Computed values

BaCdSn2Se6 in P1
functional: r²SCAN+rVV10
net magnetic moment μ: 0.0 μB/atom